Task: estimate the RPBE ΔSCF on r2SCAN+rVV10 geometries result for a surface Ti atom (bonded to 5 N, and to C of the adsorbate; 0.1 Å above the adsorbate-free surface's top heavy atom; one of 2 alike) beside the adsorbed product of the step InMe2* → InMe* + Me* (earlier: InMe3 dissociates at its bond to Me) on bare TiN (100) substrate (surface concentration Γ = 0.86 nm⁻²) (remark: its lab check passed, but had no case like this; the program warned about the relaxation's electronic state; the product may have lower forms).
Answer: E_B(Ti 2p3/2) − E_B(substrate Ti 2p3/2) 0.32 eV

Q: What does PBEsol ΔSCF on r2SCAN+rVV10 geometries give for a surface Ti atom (bonded to 8 Si, and to Cl of the adsorbate; 0.1 Å above the adsorbate-free surface's top heavy atom; one of 2 alike) beside reacted SnCl4 (split into Cl2Sn (on Si and Ti) and 2 × Cl (on Ti)) on bare C54-TiSi2(001) (coverage 0.64 per nm²) (remark: its lab check passed, but had no case like this; the thin slab distorts; the surface is metastable, as it has a lower form; other products may be lower)?
A: The E_B(Ti 2p3/2) − E_B(substrate Ti 2p3/2) is 0.84 eV.

Task: estimate the r2SCAN ΔSCF on r2SCAN+rVV10 geometries result for a Ti atom (in Br3Ti; bonded to 3 Br, and to 2 O of the surface) of the adsorbed product of the step O-H* + TiBr4 → O-TiBr3* + HBr on hydroxylated anatase TiO2(001), with 4.7 terminal OH per nm² (coverage 0.78 per nm²) (remark: not checked against measurements; the real surface's full reconstruction is left out; the product may have lower forms; less sure for a transition metal in a compound).
Answer: Ti 2p3/2 CLS relative to Ti coordinated to 4 Br in an isolated TiBr4 molecule -1.13 eV, initial-state Ti 2p3/2 chemical shift referenced to Ti bonded to 4 Br atoms in the free TiBr4 molecule -0.07 eV and screening term in ΔE_B(Ti 2p3/2) relative to Ti bound to 4 Br in TiBr4(g) -1.06 eV